First-principles data

With HSE06, we obtain for Fe2CoNi3 (P-3m1) a calculated VBM–CBM gap of 0.0 eV.

Calculations on a triclinic K3BiO4(1 1 0) slab (P-1) (slab thickness = 7.6 Å) with HSE06 yield a calculated VBM–CBM gap of 2.8 eV.